| Compound | Space group | System | Functional | Result | measured |
|---|---|---|---|---|---|
| monoclinic PtAu2NiSi4 | No. 6 | - | DFT (PBE) | calculated band-gap energy 0.00 eV | - |
| orthorhombic Ti2MoNbRu4 | No. 47 | (100) in-plane biaxial strain of -2.4% | DFT (PBE) | calculated band-gap energy 0.00 eV | - |
| rhombohedral TiRuO3 | No. 161 | - | DFT (r2SCAN) | mean atomic volume 10.3 Å³/atom | - |
| SnSeTe | - | sheet | DFT (LDA) | DOS near EF (about ±0.2 eV) 0.672 states/eV per atom | - |
| orthorhombic MnFeNi2 | No. 47 | (001) in-plane biaxial strain of +1% | AM05 | calculated band-gap energy 0.00 eV | - |
| rhombohedral LaTi2BiO6 | No. 155 | (0001) in-plane biaxial strain of +1.6% | SCAN | DOS near EF (about ±0.2 eV) 0.325 states/eV per atom | - |
| Hf2SSeTe2 | Cm | -2% biaxial strain in the (100) plane | PBE+D3(BJ) | calculated band-gap energy 0.00 eV | - |
| monoclinic HfTa2V4N7 | No. 12 | - | SevenNet-0 (machine-learned potential) | arithmetic mean of the Voigt and Reuss shear moduli 68.25 GPa; polycrystalline Young's modulus (Hill) 189.0 GPa; polycrystalline Poisson's ratio ν (Hill average) 0.385; polycrystalline longitudinal sound velocity 6.041 km/s; shear sound speed (polycrystalline) 2.616 km/s; θD from elastic constants 408.2 K | - |
| zinc-blende CuBr | - | - | GFN1-xTB (tight binding) | calculated minimum vertical band gap 2.183 eV | band gap = 2.94 eV (298 K) |
| orthorhombic NiCo2B | No. 62 | (001) in-plane biaxial strain of +1.5% | DFT (PBEsol) | mean atomic volume 9.2 Å³/atom | - |
| GaAl2P3 | I-4m2 | - | DFT (LDA) | calculated minimum vertical band gap 1.709 eV | - |
| monoclinic Mg3HgS2Se2 | No. 8 | - | DFT (r2SCAN) | theoretical density 4.093 g/cm3; average nearest-neighbour interatomic distance 2.510 Å; cell length a 15.25 Å; cell length b 4.160 Å; c 7.178 Å; β angle of the conventional unit cell 118.0 deg | - |